- RbSiH$_2$ in C2, no. 5, (100) in-plane biaxial strain of +2%, no out-of-plane cell relaxation: r2SCAN static dielectric constant κ 6
- Mg4SSe2Te in P-4m2, +0.8% uniaxial strain along [110]: r2SCAN static dielectric constant κ 7
- In3Ga2AlP6 in P-4m2: PBEsol (remark: doubtful) static dielectric constant κ 13
- K$_2$Li$_2$HfTe$_4$ in C222, no. 21: PBEsol static dielectric constant κ 11